Simulation summary

compound & space group & system & functional & V/N [Å3/atom] \\
\hline
hexagonal Au$_{3}$Sn & #187 & at 10 GPa & DFT (LDA) & 17.4 \\